Mg2GeSiN4 in Pc, no. 7 by HSE => calculated energy band gap 4.89 eV
Ca3GaAs3 in Pnma, no. 62 by r2SCAN+rVV10 => net magnetization 0.00 μB per atom
BiO2 in C2/c, no. 15 by r2SCAN+rVV10 => calculated energy band gap 1.63 eV [measured: optical gap 2.0 eV (monoclinic, powder, UV-Vis diffuse reflectance)]
SrB4S7 in Pmn21, no. 31 by HSE => volume 16.0 Å^3/atom
Tb3ThC2 in R-3m, no. 166 by r2SCAN+rVV10 => formation enthalpy -0.38 eV/atom
Ge3TeSe2 in P3m1, no. 156 by r2SCAN+rVV10 => formation enthalpy -0.13 eV/atom
Ag6VF12 in R-3, no. 148 by r²SCAN => formation enthalpy -1.77 eV/atom
KBaBr3 in R-3, no. 148 by diffusion Monte Carlo on cohesion (with LDA's fixed nodes, against r2SCAN) => DMC correction to E_coh 0.05 eV/atom
ReNi in P4/mmm, no. 123 by r²SCAN => volume 12.6 Å^3/atom
Pb3Zn3V2TeO14 in P321, compare: elements by BEEF-vdW => E_f (BEEF-vdW) -1.688 eV/atom, σ(ΔEf) over the BEEF-vdW ensemble 0.190 eV/atom
KGaH4(001) surface in Pnma, no. 62 by r²SCAN => valence band maximum below the vacuum level 6.59 eV
C9H11O2N3S in Cc, no. 9 by r2SCAN+D4 => volume 9.3 Å^3/atom
CaLa12Ni6 in Im-3, no. 204 by r2SCAN+DMFT at 600 K with a fixed double counting, paramagnetic => DMFT gap in the paramagnetic phase 0.0 eV, mass enhancement m*/m from DFT+DMFT 1.03, DMFT Sommerfeld coefficient Cel/T per formula unit 59.6 mJ/(mol K²), largest DMFT instantaneous on-site magnetic moment (z component) 0.98 μB, maximum persistent local magnetic moment along one axis in the paramagnetic state (DMFT) 0.00 μB
La2Co2O3Se2(101) surface in I4/mmm, no. 139 by r²SCAN => surface formation energy 0.77 J m⁻²
Tc2Co3Al in Cmmm, no. 65 by r²SCAN => net magnetization 1.23 μB per atom
Li2BaTe2 in Pnma by r²SCAN => net magnetization 0.00 μB per atom
Nb4O5 in I4/m, double counting: following, bands: r2scan, kelvin: 600 by r2SCAN+DMFT at 600 K, paramagnetic => DMFT gap in the paramagnetic phase 0.0 eV, mass enhancement m*/m from DFT+DMFT 1.14, DMFT Sommerfeld coefficient Cel/T per formula unit 7.9 mJ/(mol K²), maximum persistent local magnetic moment along one axis in the paramagnetic state (DMFT) 0.10 μB, largest DMFT instantaneous on-site magnetic moment (z component) 1.54 μB
Li2Co(CO3)2 in Fdd2 by r²SCAN => volume 10.8 Å^3/atom
Fe2ReAl in Fm-3m, no. 225 by r²SCAN => formation enthalpy -0.09 eV/atom
HgGa4As4Se in R3m, no. 160 by r2SCAN+rVV10 => G-modulus 38 GPa, E-modulus 97 GPa
Ni2GaGe in P21/m, no. 11 by r2SCAN+rVV10 => formation enthalpy -0.29 eV/atom
BaGdZn2Ge2(10-12) surface in P63/mmc, no. 194 by r²SCAN => surface formation energy 1.04 J m⁻²
AlAsO3(010) surface in Pnma, no. 62 by r²SCAN => surface formation energy 0.17 J m⁻²
RbN2(10-1) surface in Immm, no. 71 by r²SCAN => surface formation energy 0.27 J m⁻²